DFT results

formula & case & theory & remark & harmonic wavenumber of the band's lowest mode [cm-1] & harmonic wavenumber of the band's highest mode [cm-1] \\
\hline
Si(001)-(2×1):H surface (termination intact outside the sites involved) & band of the Si-C stretch of CH bonded to C and Si (mixed with the motion of the slab's own bonds; 2 modes per cell) at the reacting site after the step C2H2(g) → C2H2* (at the two atoms of one dimer (bare Si and bare Si)), 2.4 nm² cell & r²SCAN+rVV10 & the product may have lower forms & 694 & 714 \\
SiO₂ (amorphous, surface OH: 4.1 nm⁻²) & band of the C-H stretch of CH3 bonded to N (the lower in wavenumber of 2 such; 2 modes per cell) at the reacting site after the step O-H* + SiMe2(NMe2)2 → O-SiMe(NMe2)2* + CH4, 1.5 nm² cell & r²SCAN+rVV10 & such values missed their lab check in r2SCAN+rVV10; one small patch, and a learned potential made the glass; the product may have lower forms & 2931 & 2954 \\